Q: What does ωB97X-D3(BJ) give for gaseous InS (name: indium monosulfide)?
A: The d(In–S) is 2.263 angstrom.

Task: estimate the rev-vdW-DF2 result for the reaction SiCH3* → CH3* + Si* on Co/Si-terminated CoSi(100).
Answer: stretched C-Si bond length in the TS geometry (bond breaking) 2.40 angstrom, magnitude of the TS imaginary frequency with the slab atoms held fixed 254 cm^-1, net Bader charge of the adsorbate at the transition state 0.06 e and ZPE correction to the forward barrier -0.05 eV